Computed values

| formula | symmetry | system | method | remark | result |
|---|---|---|---|---|---|
| gaseous V(NMe2) | - | name: (dimethylamido)vanadium | r2SCAN-D4//ωB97X-D3(BJ) | the triplet is spin-contaminated, so the true gap may differ much | relative electronic energy of the triplet (quintet = 0) 0.70 eV |
| silylated SiO2 (α-cristobalite, (101) face) with 2.4 –OSi(CH₃)₃ and 2.4 residual OH per nm² | - | N atom (in F2N; bonded to 2 F, and to C of the surface) of reacted NF3 (split into CH3F2N (with CH3 from the slab, with no bond to the surface) and F (on Si)), surface coverage 0.61 nm⁻² | HSE06 ΔSCF on r2SCAN+rVV10 geometries | its lab check passed, but had no case like this; one of several forms of this termination; other products may be lower; less sure, as electrons probably drifted into a level that the hole pulls down | N 1s binding energy (referenced to the vacuum level of the adsorbate-free surface, calibrated to one measured line) 409.13 eV |
| regular B-N bond near the interface of h-BN on monolayer MoS2 | - | 1.8 Å into the h-BN from interface 1, total charge 0, reaction: among the atoms of B-N + H2, a step that breaks H-H and forms B-H and N-H | r2SCAN+rVV10 | one path at one site in one model; an end point may not be fully relaxed; may include a change elsewhere in the stack; not checked against measurements | EFS − EIS 1.26 eV |
| bare Rh(111) surface | - | Se atom (bonded to 3 Rh of the surface) of reacted H2Se (split into Se (on Rh) and 2 × H (on Rh)), surface coverage 1.01 nm⁻² | r2SCAN+rVV10 | other products may be lower | shortest adsorbate–surface Se–Rh distance 2.36 Å; longest Se–Rh bond length to the surface 2.39 Å; height above the topmost non-hydrogen atom of the adsorbate-free surface 1.9 Å |
| Cl-decorated interface (11.5 Cl/nm²) between two L1_2-phase Al3Sc(111) crystals | - | bottom-to-top order, close-packed directions parallel, both leads aligned | PBEsol | the same calculation in r2SCAN missed its lab check; an idealized interface; the parted faces rebuild; a lower structure may exist | interface-stack work of separation, weakest plane 0.15 J/m² |
| a free-standing (010) film of 6 cation layers cut from polar orthorhombic (Pca21) HfO2 | - | polar axis c, with 2 HF taken up on each face per 26 Å² cell | r2SCAN+rVV10 | not checked against measurements | cation sublattice layer spacing L1–L2 (L1 at the surface, both faces averaged) 2.321 Å; cation sublattice layer spacing L2–L3 (L1 at the surface, both faces averaged) 2.688 Å; cation sublattice layer spacing L3–L4 (L1 at the surface, both faces averaged) 2.329 Å |
| binding of C2H7NO to [In(H2O)6]³⁺ in water to give [In(C2H7NO)(H2O)4]³⁺ and 2 H2O | - | ligand, in any protonation state: ethanolamine | LC-ωPBE-D3(BJ)/SMD//B3LYP-D4 with no outer waters | the same calculation in ωB97M-V/SMD missed its lab check; the method's mean absolute error on like measurements is 8.8 log units | log10 of the complex formation constant at 25 °C 10.3 |
| decomposition of adsorbed Ni(CH2CHCH2)2 to adsorbed Ni(CH2CHCH2) and adsorbed CH2CHCH2 on Ni/Si-terminated NiSi(111) | - | - | optB88-vdW//rev-vdW-DF2 | the same calculation in rev-vdW-DF2 missed its lab check | forward activation barrier from the adsorbed reactant 0.67 eV; apparent activation energy relative to the gas-phase reactant -2.58 eV |
| CCl2Br⁻ formation by electron attachment to gas-phase CFCl2Br with loss of a neutral fluorine atom | - | - | ωB97M-V//ωB97X-D3(BJ) | not checked against measurements | thermodynamic threshold energy at 0 K 2.42 eV |
| the reaction SiCl2I2* → SiCl2I* + I* on Ru/Si-terminated CsCl-type RuSi(110) | - | - | RPBE//rev-vdW-DF2 | it probably has a faster way to split | apparent activation energy relative to the gas-phase reactant 0.38 eV |
| diamond cubic Si | Fd-3m | substitutional Ga atom adjacent to an interstitial Fe atom, charge +1, spin 2, about Cs symmetry, nucleus: Fe with 1 Ga at 2.43 Å and 9 Si at 2.46 to 2.89 Å, part of the defect and with the most spin | r2SCAN on HSE06 geometries | - | spin density integrated over the atom's Voronoi cell 2.821 electrons |
| rutile TiO2 with 1 Sn for Ti in 8 formula units | - | (110) film at 0% biaxial strain, space group C2/m | r2SCAN+rVV10 | not checked against measurements | fraction of O character at the top of the valence band 0.98; Ti-projected weight of the conduction band edge 0.93; O-projected weight of the conduction band edge 0.06 |
| rhombohedral AlF3 | - | interstitial Cu atom | r2SCAN with HSE06 band edges | a lower state may be missing | maximum stable charge state 2 e; lowest thermodynamically stable charge state -1 e |
| amorphous InGaZnO4 (a-InGaZnO4) | - | Ga atom (neighbours O at 1.86, 1.90, 1.91 and 1.94 Å; nearest metal Zn at 2.94 Å; 2.05 Å from the defect) at an O vacancy (charge +1; the missing O was bonded to 2 In and 2 Ga; nearest metals In at 2.0 Å, Ga at 2.1 Å, Ga at 2.3 Å, In at 2.6 Å and Zn at 2.9 Å) | r2SCAN | not checked against measurements; a learned potential made the glass; it may ionize in a larger cell; this method's Ga and In couplings were 30 to 70% too small in two measured radicals; the isotropic part lacks core polarization; this form is never the stable one in HSE06 | isotropic hyperfine parameter for ⁶⁹Ga 281 MHz; smallest-magnitude principal value of the ⁶⁹Ga hyperfine tensor 258 MHz; principal ⁶⁹Ga hyperfine coupling constant of intermediate magnitude 261 MHz; largest-magnitude principal value of the ⁶⁹Ga hyperfine tensor 324 MHz |
| gas-phase Si(SiH3)2⁺ production via e⁻ + Si(SiH3)3 → Si(SiH3)2⁺ + SiH3 + 2e⁻ | - | - | B2GP-PLYP-D3(BJ)//ωB97X-D3(BJ) | not checked against measurements | thermodynamic threshold energy at 0 K 10.43 eV |
| a-In–Ga–Zn–O with cation ratio In:Ga:Zn = 1:1:2 | - | O atom (neighbours Zn at 1.86 Å (which has 3 O), Ga at 1.87 Å (4 O), In at 2.27 Å (6 O); 3.2 Å from the defect) at an O vacancy (charge +1; the missing O was bonded to 1 In, 1 Ga and 2 Zn; nearest metals In at 1.8 Å, Zn at 2.4 Å, Zn at 2.4 Å, Ga at 2.7 Å and Zn at 3.4 Å) | LAK on r2SCAN geometries | not checked against measurements; a learned potential made the glass; this form is never the stable one in HSE06 | A_iso(¹⁷O) -18.5 MHz; smallest-magnitude principal value of the ¹⁷O hyperfine tensor -7.6 MHz; principal ¹⁷O HFCC (middle in magnitude) -8.0 MHz; ¹⁷O hyperfine tensor eigenvalue of greatest magnitude -39.7 MHz |
| dissociation of YCl2I into YClI and Cl in the gas phase | - | - | r2SCAN-D4//ωB97X-D3(BJ) | not checked against measurements | bond dissociation energy (BDE) at 0 K 5.35 eV |
| amorphous Ta2O5 with 4.7 OH per nm² | - | reaction O-H* + MoO2(acac)2 → O-MoO2(acac)* + Hacac (MoO2(acac)2 = bis(acetylacetonato)dioxomolybdenum), 1.27 nm² cell | ωB97M-V//r2SCAN+rVV10 | r2SCAN+rVV10 missed its lab check on barriers; a higher saddle may lie on the way; a lower path may exist; one patch of a glass that a learned potential made; the slab has a lower form | Ea from the adsorbed state 0.36 eV; ETS relative to the separated reactants -1.56 eV |
| clean AlN(10-10) | - | surface N atom (bonded to 3 Al, and to Hf of the adsorbate; 0.2 Å above the adsorbate-free surface's top heavy atom) beside the adsorbed product of the step Hf(NMe2)4 → Hf(NMe2)3* + NMe2*, surface coverage 1.08 nm⁻² | r2SCAN+rVV10 | the product may have lower forms | minimum bond distance r_min(N–Al) 1.91 Å; maximum N–Al bond length 1.98 Å; N(surface)-Hf(adsorbate) bond distance 2.20 Å |
| N on O's site in amorphous In-Ga oxide (In:Ga = 1:5) | - | at an O site originally bonded to Ga at 1.83 Å, Ga at 1.85 Å, In at 2.13 Å | HISS | a learned potential made the glass; not checked against measurements, and a related check on crystals missed; one site in one model | O-vacancy filling reaction energy vs. ½N2 (q_empty = 0, q_filled = -1, EF at CBM, favorable below zero) -1.29 eV; O-vacancy filling reaction energy vs. ½N2 (q_empty = +2, q_filled = -1, EF at CBM, favorable below zero) -4.12 eV |
| Co(CO)2(NO) adsorbed on Co/Si-terminated CoSi(100) | - | - | RPBE//rev-vdW-DF2 | the same calculation in rev-vdW-DF2 missed its lab check; some starts fell apart, so it may be short-lived | energy of formation from Co(s), CH4(g), H2O(g), NH3(g) and H2(g) 5.08 eV |
| a-In–Ga–Zn–O with cation ratio In:Ga:Zn = 2:1:2 | - | Ga atom (bonded to 6 O at 1.89 to 2.10 Å), pristine, quenched model 4 | HSE06 on r2SCAN geometries | such values missed their lab check; a learned potential made the glass; the sign means little, as η is near 1 | C_Q(⁷¹Ga) 14.7 MHz |
| amorphous In-Ga-Zn oxide (In:Ga:Zn = 1:1:4) | - | O atom (bonded to 1 Ga and 3 Zn; 2.62 Å from the defect) at an O vacancy (charge 0; the missing O was bonded to 1 Ga and 3 Zn; nearest metals Zn at 1.5 Å, Ga at 1.6 Å, Zn at 2.2 Å, Zn at 2.6 Å and Zn at 2.8 Å) | LAK on r2SCAN geometries | such values missed their lab check; a learned potential made the glass; includes a lasting rearrangement of the glass | oxygen-17 quadrupolar coupling C_Q -3.56 MHz |
| Co (Si site) at the Si-term. CoSi2(111)/Si-term. 3C-SiC(111) coincidence interface | - | antisite coverage of 1 per 1.10 nm², lattice matching 9:13 (surface cells), θ = 13.9°, ε(SiC) = 1.5%, 1.5% | r2SCAN | this method missed its lab check; an idealized interface, with no sites tried inside the SiC | work-of-separation change per antisite atom, Rice–Wang, CoSi2 fracture surface (embrittling if negative) -0.71 eV; antisite-induced change in the work of separation per area, CoSi2 fracture surface -0.10 J/m² |